{"compound": "amorphous InGaZnO4", "system": "Zn atom (bonded to 4 O; 3.35 Å from the defect) at an O vacancy holding one H (charge +1; as H on metal; the missing O was bonded to 1 In and 2 Ga; nearest metals Ga at 1.9 Å, Ga at 2.1 Å, In at 2.3 Å, Zn at 2.8 Å and Zn at 3.1 Å)", "method": "r2SCAN meta-GGA", "remark": "not checked against measurements; a learned potential made the glass; includes a lasting rearrangement of the glass; without the cell's charged background, about 0.2 eV higher per unit of positive charge; with the core hole its sign may differ", "initial-state Zn 1s binding-energy shift (relative to its element's mean in the defect-free film) [eV]": 0.30, "initial-state Zn 1s binding-energy shift (relative to the same atom without the defect) [eV]": -0.07}
{"compound": "amorphous InZnO_x (In/Zn = 1/3)", "system": "O atom (of a hydroxyl; neighbours Zn at 1.97 Å (which has 5 O), In at 2.10 Å (6 O); H at 1.011 Å; 1.01 Å from the defect) at interstitial H (charge +1; as a hydroxyl; nearest metals Zn at 2.3 Å, In at 2.5 Å, Zn at 2.7 Å, Zn at 2.7 Å and Zn at 2.8 Å)", "method": "r2SCAN with a full core hole", "remark": "such values missed their lab check; a learned potential made the glass; includes a lasting rearrangement of the glass", "shift of the onset of the O K-edge absorption (relative to the same atom without the defect) [eV]": 1.26, "shift of the centroid of the O K-edge absorption (relative to the same atom without the defect) [eV]": 1.33}
{"compound": "the reaction Mo(OH)* → Mo* + OH* on Si-terminated Mo3Si(110)", "method": "harmonic transition-state theory on optB88-vdW//rev-vdW-DF2", "remark": "the same calculation in rev-vdW-DF2 missed its lab check on barriers", "log10 of the forward rate constant in s⁻¹ (200 °C)": 4.2, "log10 of the forward rate constant in s⁻¹ (300 °C)": 5.5, "log10 of the forward rate constant in s⁻¹ (400 °C)": 6.4, "log10 of the backward rate constant in s⁻¹ (300 °C, per site at unit coverages)": 10.7}
{"compound": "polar o-HfO2 with 3.12% of the cations replaced by Mg and 1.56% of the O sites left vacant as compensation", "system": "uniform cation-plane-crossing switching path through Pbcm (oxygen crosses), (111) film, ε_biax = -3%, one quasirandom Hf31MgO63 cell", "method": "DFT-LDA", "remark": "not checked against measurements", "switching barrier [meV per formula unit]": 134.6, "energy of the reversed state relative to the start, with the dopants left in place [meV per formula unit]": 0.6, "spontaneous polarization (half the charge switched along c) [μC/cm²]": 65.7}
{"compound": "gaseous Nb(OMe)", "system": "name: methoxoniobium", "method": "ωB97M-V//ωB97X-D3(BJ)", "remark": "not checked against measurements", "vertical ionization energy [eV]": 6.47, "adiabatic ionization energy [eV]": 6.07, "vertical electron affinity [eV]": 0.66, "adiabatic electron affinity [eV]": 0.70, "anion vertical detachment energy [eV]": 0.72}
{"compound": "second intermediate in the aqueous cleavage of the Si-O bond of Si(OH)2F-OSiH3 (a cluster model of SiO2) by water (helped by H2PO4⁻)", "system": "3 further explicit waters, etchant at 1 mol/L, associative path; at this point: adduct", "method": "ωB97M-V/SMD//B3LYP-D4", "Si-O Wiberg bond order (bond to the leaving group)": 0.50, "intrinsic atomic orbital charge on the central Si [e]": 1.90, "intrinsic atomic orbital charge on the leaving O [e]": -1.00}
{"compound": "a shorted capacitor of wurtzite AlN (0001) between Ti(0001) electrodes", "system": "8 cation planes thick, hcp Ti strained to fit the film, single domain", "method": "PBEsol with a finer k-mesh on r2SCAN+rVV10 geometries", "remark": "the same calculation in r2SCAN+rVV10 missed its lab check; the electrode is strained by up to 5.9%; an interface reacted; includes any change in the interface's bonding", "change in the electron barrier on polarization switching (pointing away from the electrode minus toward it) [eV]": -0.96}
{"compound": "4H-carborundum", "system": "O_C-Ge_Si, 4H polytype, charge 0, on the Si site with 4 C at 1.89 to 1.90 Å and the C site with 4 Si at 1.89 Å, atom: Ge with 3 C at 1.96 to 2.07 Å and 1 O at 2.45 Å, part of the defect", "method": "PBEsol ΔSCF on r2SCAN geometries", "remark": "such values missed their lab check", "core-level Ge 2p binding-energy shift (relative to Ge on Si's site at charge 0) [eV]": -0.57}
{"compound": "CCHCHCC* fragmentation step giving CHCHC* + C2* on an Ru(10-15) slab", "method": "harmonic transition-state theory on rev-vdW-DF2", "remark": "this method missed its lab check on barriers", "log10 of the forward rate constant in s⁻¹ (200 °C)": 3.6, "log10 of the forward rate constant in s⁻¹ (300 °C)": 5.4, "log10 of the forward rate constant in s⁻¹ (400 °C)": 6.6, "log10 of the backward rate constant in s⁻¹ (300 °C, per site at unit coverages)": 2.5}
{"compound": "bare (001) face of TiSi2 in the C54 structure (Strukturbericht notation)", "system": "reaction [C2H5O]* + HfCl4 → Cl* + [C2H5O]HfCl3 at a full inhibitor layer of ethanol (bound by EtOH → C2H5O* + H*; 5.1 per nm²), 1.57 nm² surface unit cell", "method": "r2SCAN+rVV10", "remark": "the slab has a lower form", "Bader charge of the reacting Si atom at the transition state [e]": 0.47, "Bader charge of the reacting O atom at the transition state [e]": -1.22, "Bader charge of the reacting Hf atom at the transition state [e]": 2.48, "Bader charge of the reacting Cl atom at the transition state [e]": -0.74}
{"compound": "amorphous GaZnO_x (Ga/Zn = 2/1)", "system": "O atom (bonded to 3 Ga; 3.03 Å from the defect) at an O vacancy (charge +2; the missing O was bonded to 2 Ga and 2 Zn; nearest metals Ga at 1.8 Å, Zn at 2.3 Å, Zn at 2.6 Å, Ga at 2.6 Å and Zn at 3.0 Å)", "method": "LAK on r2SCAN geometries", "remark": "such values missed their lab check; a learned potential made the glass; includes a lasting rearrangement of the glass", "quadrupole coupling C_Q of ¹⁷O [MHz]": 5.51}
{"compound": "Al-substituted perovskite SrTiO3 (1 Al_Ti + 1 H_i per 4 f.u.)", "system": "zero-stress geometry in P1, lowest-energy atomic arrangement found, axes chosen so that apc ≤ bpc ≤ cpc", "method": "DFT-LDA", "remark": "not checked against measurements", "lattice constant a [Å]": 3.809, "lattice constant b [Å]": 3.863, "lattice constant c [Å]": 3.869, "volume per formula unit [Å³]": 56.93, "mean bond angle at the anions that join octahedra [degrees]": 169.8, "largest deviation of a cell angle from 90° [degrees]": 0.9}
{"compound": "amorphous In-Ga-Zn oxide (In:Ga:Zn = 4:2:3)", "system": "O atom (bonded to 2 In and 1 Zn; 3.08 Å from the defect) at interstitial H (charge -1; as H on metal; nearest metals In at 1.8 Å, In at 2.0 Å, Ga at 2.8 Å, Zn at 3.3 Å and Zn at 3.4 Å)", "method": "r2SCAN meta-GGA", "remark": "not checked against measurements; a learned potential made the glass; usually not the lowest form at this charge; includes a lasting rearrangement of the glass; without the cell's charged background, about 0.2 eV higher per unit of positive charge; with the core hole its sign may differ", "initial-state O 1s binding-energy shift (relative to its element's mean in the defect-free film) [eV]": -0.35, "initial-state O 1s binding-energy shift (relative to the same atom without the defect) [eV]": 0.01}
{"compound": "reaction Rh(C2H4)2(Cp)* → Rh(cyclo[CCHCHCHCH])(C2H4)2* + H* on Rh(111) precovered with 3.8 NH per nm²", "system": "1.57 nm² surface supercell", "method": "harmonic transition-state theory on rev-vdW-DF2", "remark": "this method missed its lab check on clean surfaces' barriers; may be too fast, as any rise to the separated fragments isn't counted", "log10 of the forward rate constant in s⁻¹ (200 °C)": 7.6, "log10 of the forward rate constant in s⁻¹ (300 °C)": 8.5, "log10 of the forward rate constant in s⁻¹ (400 °C)": 9.2}
{"compound": "zinc-blende gallium monophosphide", "system": "point defect Ga_i, charge 0, spin 1/2, about Cs symmetry, nucleus: P with 4 Ga at 2.36 to 2.38 Å, 3.45 Å from the atom with the most spin, mean of 2 alike", "method": "r2SCAN on HSE06 geometries", "remark": "this charge is never the stable one; the state is in doubt", "net spin on the atom (in its Voronoi cell) [electrons]": 0.019}
{"compound": "α-Al2O3", "space_group": "R-3c", "system": "interstitial O next to interstitial O, charge 0", "method": "r2SCAN meta-GGA", "Bader charge of O (mean over 2 atoms 1.3 Å from the defect's centre) [e]": -0.86, "Bader charge of O (mean over 2 atoms 1.6 Å from the defect's centre) [e]": -0.86, "Bader charge of Al (mean over 2 atoms 1.8 Å from the defect's centre) [e]": 2.50, "Bader charge of Al (mean over 2 atoms 2.5 Å from the defect's centre) [e]": 2.50, "Bader charge of O (mean over 2 atoms 2.6 Å from the defect's centre) [e]": -1.64, "Bader charge of O (mean over 2 atoms 3.2 Å from the defect's centre) [e]": -1.66}
{"compound": "HfZrO4 (hafnium zirconate)", "space_group": "Pc", "system": "V_O-V_O, polar orthorhombic phase, Hf and Zr in alternate (001) planes, charge -1, spin 1/2, on the O site with 2 Hf and 2 Zr at a mean 2.19 Å and the O site with 2 Hf and 2 Zr at a mean 2.19 Å, about C1 symmetry, nucleus: O with 2 Hf at 2.04 to 2.13 Å and 1 Zr at 2.16 Å, 3.22 Å from the atom with the most spin", "method": "PBEsol on HSE06 geometries", "remark": "this charge is never the stable one", "isotropic ¹⁷O hyperfine coupling a [MHz]": -6.16, "axial ¹⁷O hyperfine coupling b (A∥ = a + 2b) [MHz]": -1.48, "quadrupole coupling eQVzz/h of ¹⁷O [MHz]": 1.07, "net spin on the atom (in its Voronoi cell) [electrons]": 0.023}
{"compound": "IrAl", "space_group": "Pm-3m", "method": "PBEsol on rescaled r2SCAN geometries", "bulk density of states at the Fermi level [states/(eV atom)]": 0.194}
{"compound": "clean Ge0.875Sn0.125(001)-(2×1), coherently strained to the Ge lattice constant (−1.9%)", "system": "reaction PH3(g) → PH2* + H* (dissociative adsorption) at the two atoms of one dimer (bare Ge and bare Ge), surface cell area 2.56 nm²", "method": "HSE06-D3(BJ)//r2SCAN+rVV10", "remark": "r2SCAN+rVV10 missed its lab check on barriers; one random arrangement of the alloy", "activation barrier (from the adsorbed state) [eV]": 0.99, "transition-state energy (relative to the separated reactants) [eV]": -0.12, "reverse barrier [eV]": 1.44}
{"compound": "rutile TiO2 with 2 Ti replaced by La and 1 oxygen vacancy in a supercell of 12 formula units", "system": "minimum-energy configuration among those tried, relaxed to σ = 0, SG P1, ideal rutile axes a ≤ b, one domain, 0 K, constant strain", "method": "DFT-LDA", "remark": "the same calculation in r2SCAN+rVV10 missed its lab check; the rutile cell is probably only metastable; the rutile cell is partly reconstructed; the rutile cell can't hold a distortion that may lower it; the cell is polar, so this may be a frozen ferroelectric's response; undoped rutile TiO2 comes out much too soft", "mean static permittivity": 46.4, "static permittivity along a": 38.0, "static permittivity along b": 59.9, "static permittivity along c": 41.4}
{"compound": "the reaction Nb(CH3)Cl2* → Nb(CH3)Cl* + Cl* on Si-terminated NbSi2(10-12)", "method": "optB88-vdW//rev-vdW-DF2", "remark": "the same calculation in rev-vdW-DF2 missed its lab check; the surface itself rearranges", "activation barrier from the adsorbed reactant [eV]": 0.55}
{"compound": "Cr(CO)6/hydroxylated m-HfO2(-111), OH density 2.3 nm⁻² terminal and 2.3 nm⁻² bridging", "system": "molecularly adsorbed at 0.76 per nm²", "method": "r2SCAN+rVV10", "remark": "a bond of the surface opens", "deformation energy of the surface [eV]": 4.81, "deformation energy of the adsorbate [eV]": 2.97, "interaction energy of the deformed adsorbate and surface [eV]": -9.01, "nonlocal dispersion term of the adsorption energy [eV]": -0.68}
{"compound": "bare Mo(110)", "system": "HfCl4 adsorbed on a full inhibitor layer of butanal (bound by butanal → C4H7O* + ½ H2; 5.9 per nm²), 1.54 nm² cell", "method": "optB88-vdW//r2SCAN+rVV10", "remark": "not checked against measurements", "molecular adsorption energy (negative if bound) [eV]": -0.60}
{"compound": "the gas-phase reaction S(NEt2)2 → S(NHEt)(NEt2) + C2H4", "method": "r2SCAN-D4//PBE0-D3(BJ)", "remark": "not checked against measurements", "reaction enthalpy at 298 K [kJ/mol]": 81.7}
{"compound": "WSi2", "space_group": "I4/mmm", "system": "randomly placed C atoms on Si sites, 5.8 per 100 lattice sites, or 9% of the Si sites", "method": "GGA-PBEsol", "remark": "many defects may have changed form on relaxing; some light atoms bonded to each other", "shortest distance from C to the nearest C [Å]": 1.41, "shortest distance from C to the nearest W [Å]": 2.16, "shortest distance from C to the nearest Si [Å]": 1.93, "shortest distance from W to the nearest W [Å]": 2.96, "shortest distance from W to the nearest Si [Å]": 2.44, "shortest distance from Si to the nearest Si [Å]": 2.50}
{"compound": "tetragonal tin(II) oxide", "system": "point defect Ta_Sn", "method": "HSE06 hybrid DFT", "distance from the Ta atom to its nearest neighbour, O (charge +2) [Å]": 1.94, "displacement of the Ta atom from the lattice site (charge +2) [Å]": 0.32, "distance from the Ta atom to its nearest neighbour, O (charge +1) [Å]": 1.95, "displacement of the Ta atom from the lattice site (charge +1) [Å]": 0.45}
{"compound": "β-Si3N4(0001) with 6.0 NH2 and 6.0 NH per nm²", "system": "Si atom (in Cl4H2NSi2; bonded to N, Cl and Si, and to N of the surface) of the adsorbed product of the step N-Si(SiCl3)Cl2* + NH3 → N-Si(SiCl3)Cl(NH2)* + HCl (earlier: Si2Cl6 binds at N-H and loses Cl as HCl; SiCl3 = trichlorosilyl), coverage 0.67 per nm²", "method": "HSE06 ΔSCF on r2SCAN+rVV10 geometries", "remark": "not checked against measurements; the product may have lower forms", "core-level Si 2p3/2 binding-energy shift (relative to Si bonded to 3 Cl and Si in gaseous Si2Cl6) [eV]": -3.45}
{"compound": "gas-phase reaction Ti(N(CH3)2)2Cl2 → Ti(CH3NCH2)Cl2 + HN(CH3)2", "method": "transition-state theory on ωB97M-V//PBE0-D3(BJ) with Lindemann falloff", "remark": "this method missed its lab check on main-group rates; the saddle lies below the separated products", "log10 of the rate constant in s⁻¹ (300 °C, in 100 Pa of N2)": -2.4}
{"compound": "α-quartz silicon(IV) oxide", "system": "P_Si-As_Si, charge +1, spin 1/2, about C1 symmetry, nucleus: O with 1 P at 1.52 Å and 1 As at 2.01 Å, 2.01 Å from the atom with the most spin", "method": "HSE06 hybrid DFT", "remark": "this charge is never the stable one", "isotropic ¹⁷O hyperfine coupling a [MHz]": -164, "axial ¹⁷O hyperfine coupling b (A∥ = a + 2b) [MHz]": -37.3, "quadrupole coupling eQVzz/h of ¹⁷O [MHz]": -6.07, "field-gradient asymmetry η": 0.78, "net spin on the atom (in its Voronoi cell) [electrons]": 0.223, "net s spin on the atom (in its PAW sphere) [electrons]": 0.019}
{"compound": "gas-phase abstraction Ru(PhEt)(chd) + H → Ru(cyclo[C(CH2CH2)CHCHCHCHCH])(chd) + H2", "system": "PhEt: ethylbenzene, chd: 1,3-cyclohexadiene", "method": "ωB97M-V//ωB97X-D3(BJ)", "Eckart tunneling factor at the highest transition state (100 °C)": 3.6, "Eckart tunneling factor at the highest transition state (200 °C)": 2.2, "Eckart tunneling factor at the highest transition state (300 °C)": 1.7, "Eckart tunneling factor at the highest transition state (400 °C)": 1.5}
{"compound": "antipolar orthorhombic (Pbca) Hf0.5Zr0.5O2 with Sc on 6.25% of the cation sites and compensating vacancies on 1.56% of the O sites", "system": "clamped to the polar phase's (111) plane at -2% biaxial strain, in its own lowest orientation, one quasi-random Hf15Zr15Sc2O63 cell", "method": "r2SCAN+rVV10", "volume per cation site [Å³]": 32.60, "mean in-plane stress (positive if tensile) [GPa]": -7.8}
{"compound": "ionization of [Te(OH)6] in water to its conjugate base [TeO(OH)5]⁻ and H⁺", "method": "PBE0-D3(BJ)/SMD//B3LYP-D4 with 12 explicit outer waters", "remark": "the same calculation in ωB97M-V/SMD missed its lab check; the method's mean absolute error on like measurements is 2.2 log units", "pKa at 25 °C": 5.4}